| Compound | Symmetry | Case | Method | Remark | Result | experiment |
|---|---|---|---|---|---|---|
| U4K3O12 | Im-3m | - | r2SCAN+rVV10 | the magnetic order is undecided | maximum on-site magnetic moment 0.70 Bohr magnetons; net magnetization 0.00 T; E(lowest non-FM order) − E(FM) -8 meV per magnetic atom | - |
| Be17Zr2 | R-3m | - | DFT-r2SCAN | - | shear modulus 151 GPa; Young's modulus E 327 GPa | Young's modulus = 310 GPa (266 K) |
| TiFeBiSrO6 | R3 | - | DFT-r2SCAN | - | shear modulus 59 GPa; Young's modulus E 151 GPa | - |
| γ-Y2Si2O7 | - | - | derived from the study of a defect (r2SCAN, against HSE06's band edges), and from the study of self-trapping (r2SCAN, with the carrier's self-interaction removed) | - | energy change on substituting a proton for a hole -1.28 eV | - |
| trigonal Cs3Sb2Br9 | P-3m1 | face: (0 0 1) | DFT-r2SCAN | - | fraction of the Wulff shape covered by the predominant {hkl} family 46 %; ECS flatness 1.4; elongation of the equilibrium morphology 1; formation energy at a particle size of 5 nm -1.322 eV/atom; contribution of {001} to the surface area of the equilibrium crystal shape (ECS) 36.8 % | - |
| (100)-oriented YTeO3F surface | P21/m | - | DFT-r2SCAN | - | surface energy σ 0.47 J m⁻² | - |
| SnRh6Mo | P4/mmm | - | DFT-r2SCAN | - | ΔHf -0.30 eV/atom | - |
| Ba8Sr7RhO32 | P1 | - | DFT-r2SCAN | - | volume 15.7 Å^3/atom | - |
| Fe13Sb3 | Pm-3m | - | DFT-r2SCAN | - | density 8.48 g/cc; E_compound − E_competing phases 92 meV per atom; cohesive energy of the solid 4.18 eV/atom; total density of states (TDOS) at EF 0.75 per eV per atom | - |
| (130)-oriented CdCu2GeTe3S surface | Cm | against: water | band alignment (HSE06, as a correction to r2SCAN+rVV10) | - | HSE06 driving force for photocatalytic H₂ evolution at pH 7 -0.13 eV; band-edge overpotential for oxygen evolution χ(O₂) at pH 7 (HSE06) -0.20 eV; min(HER margin, OER margin) at pH = 7 from HSE06 -0.20 eV | - |
| (40-1)-oriented Bi2TlAu2 surface | C2/m | - | r2SCAN+rVV10 | - | work function Φ 4.16 eV | - |
| Fe5GaAl4 | P4/mmm | (110) surface | DFT-r2SCAN | - | surface energy σ 1.81 J m⁻² | - |
| CrB-type YGe | Cmcm | dilute Sb impurity | DFT-r2SCAN | - | enthalpy of dissolution per Sb atom -0.62 eV; solution enthalpy ΔH_sol of Sb at the solid solubility limit 0.96 eV; Sb impurity relaxation volume Ω_rel 9.2 Å^3 | - |
| Pb(SCN)2 | C2/c | - | r2SCAN+rVV10 | - | density 4.18 g/cc; E_compound − E_competing phases 248 meV per atom; cohesive energy of the solid 4.84 eV/atom | density = 3.82 g/cm³ (298 K) |
| ilmenite-type NbLiO3 | R-3 | - | DD-RSH-CAM with spin-orbit coupling | - | calculated E_gap 6.84 eV | NbLiO3 (R3c): band gap = 4.0 eV (approximate) |
| LaBa2O3 | Immm | interstitial nitrogen | DFT-r2SCAN | with the framework broken | N–host binding energy for a single guest atom -0.04 eV | - |